Calculated properties

DFT-PBEsol run on tetragonal Li2PbGeSe4 (I-4) finished: hole effective mass (harmonic mean over directions) = 0.796 m0
DFT-PBE run on orthorhombic SiGe (Amm2), -1.2% biaxial strain in the (100) plane finished: hole effective mass (harmonic mean over directions) = 0.176 m0, strain energy E_s = 3.542 meV/atom, ⟨σ_∥⟩ (tension positive) = -2.149 GPa
DFT-PBE run on rock-salt lithium chloride (Fm-3m) (remark: doubtful) finished: hole effective mass (harmonic mean over directions) = 1.161 m0
DFT-PBE run on monoclinic InGa3Al2As6 (C2), +3.6% shear strain between [001] and [010] finished: hole effective mass (harmonic mean over directions) = 0.088 m0, strain energy E_s = 4.684 meV/atom, shear stress = 1.690 GPa
rev-vdW-DF2 run on rhombohedral PbZnSSe (R3m) finished: hole effective mass (harmonic mean over directions) = 0.635 m0
optB88-vdW run on MgVAsO6 (Cm), at 3 GPa finished: hole effective mass (harmonic mean over directions) = 1.933 m0
DFT-PBEsol run on tetragonal Hf2Zr4Ni3Pt3Ge6 (P-4m2), +1.5% shear strain between [100] and [001] finished: hole effective mass (harmonic mean over directions) = 0.499 m0, strain energy E_s = 1.036 meV/atom, shear stress = 1.244 GPa
DFT-PBEsol run on cubic HfSn5N8 (F-43m) (remark: doubtful) finished: hole effective mass (harmonic mean over directions) = 0.878 m0
DFT-PBEsol run on rhombohedral sodium bismuthate (R-3), on the lattice of NaNbO3 (remark: doubtful) finished: hole effective mass (harmonic mean over directions) = 3.501 m0
DFT (LDA) run on monoclinic InGaAlAs3 (Cm), Cm order with 57% unlike pairs finished: hole effective mass (harmonic mean over directions) = 0.100 m0, total energy with respect to the Cm configuration with 71% unlike-atom pairs = -0.371 meV/atom
DFT-r2SCAN run on In4AlGaSe3S3 (Cm) finished: hole effective mass (harmonic mean over directions) = 0.429 m0
PW91 run on tetragonal BaAg2O2 (I41/amd), -0.5% biaxial strain in the (110) plane (remark: doubtful: the differences between the cells may be largely numerical noise or rounding) finished: hole effective mass (harmonic mean over directions) = 0.679 m0
rev-vdW-DF2 run on orthorhombic PbGeO2 (Cmc21), on the lattice of SnGeO2 (remark: doubtful) finished: hole effective mass (harmonic mean over directions) = 1.416 m0
DFT (LDA) run on monoclinic Sc4In2GaAlN8 (Cm) (remark: doubtful) finished: hole effective mass (harmonic mean over directions) = 0.575 m0
rev-vdW-DF2 run on Sc2Ge2Te5 (P-3m1), +0.5% biaxial strain in the (11-20) plane (remark: doubtful) finished: hole effective mass (harmonic mean over directions) = 1.212 m0
BLYP run on trigonal GaAlP2 (P3m1), +1.6% uniaxial strain along [0001] finished: hole effective mass (harmonic mean over directions) = 0.263 m0
DFT (LDA) run on monoclinic Sn4S7Se (Cm), -2% uniaxial strain along [001] finished: hole effective mass (harmonic mean over directions) = 0.582 m0, strain energy E_s = 3.390 meV/atom, uniaxial normal stress (compression negative) = -2.491 GPa
DFT-PBEsol run on monoclinic Pb4SSeTe2 (P2/m) (remark: doubtful) finished: hole effective mass (harmonic mean over directions) = 0.122 m0
DFT-PBE run on orthorhombic InAlPAs (Pmm2), +1% uniaxial strain along [100] finished: hole effective mass (harmonic mean over directions) = 0.188 m0
DFT-PBEsol run on orthorhombic W3MoSe4Te4 (Pmm2), +2% uniaxial strain along [001] finished: hole effective mass (harmonic mean over directions) = 1.128 m0
DFT-PBEsol run on SnWO5 (Pm), +1% biaxial strain in the (001) plane, other dimensions held (remark: doubtful) finished: hole effective mass (harmonic mean over directions) = 2.117 m0
DFT-r2SCAN run on cubic aluminum antimonide, -1% uniaxial strain along [111] finished: hole effective mass (harmonic mean over directions) = 0.208 m0; vs experiment: unstrained AlSb (F-43m): hole mass = 0.4 m_e
DFT-PBEsol run on rhombohedral GaAl4P5 (R3m) finished: hole effective mass (harmonic mean over directions) = 0.315 m0
DFT-PBE run on 10H-zinc sulphide (P63mc), -3% uniaxial strain along [1-100] finished: hole effective mass (harmonic mean over directions) = 0.433 m0; vs experiment: unstrained ZnS (phase not stated): hole mass = 0.59 m_e
DFT-PBE run on t-hafnia, -1.5% biaxial strain in the (001) plane (remark: doubtful) finished: hole effective mass (harmonic mean over directions) = 1.231 m0
WC run on monoclinic Ba2SrTi3O9 (Pm), -1.2% biaxial strain in the (001) plane finished: hole effective mass (harmonic mean over directions) = 1.176 m0
DFT-r2SCAN run on tetragonal PtGeO2 (P4mm) (remark: doubtful) finished: hole effective mass (harmonic mean over directions) = 1.188 m0
DFT-PBEsol run on Ca3ZnO4 (Pm-3m) (remark: doubtful) finished: hole effective mass (harmonic mean over directions) = 1.056 m0
DFT (LDA) run on chalcopyrite AGSe (remark: doubtful: the gap is so narrow that the bands may be inverted) finished: hole effective mass (harmonic mean over directions) = 0.096 m0
DFT-PBEsol run on GeSnS2Se2, sheet, +1.2% uniaxial strain along a shortest lattice vector finished: hole effective mass (harmonic mean over directions) = 0.437 m0, strain energy E_s = 1.035 meV/atom, uniaxial stress (tension positive) = 0.794 N/m
GLLB-SC run on monoclinic silver plumbite (C2/c), -4.5% biaxial strain in the (001) plane (remark: doubtful) finished: hole effective mass (harmonic mean over directions) = 0.951 m0
rVV10 run on orthorhombic GeSnO2 (Cmc21) finished: hole effective mass (harmonic mean over directions) = 1.134 m0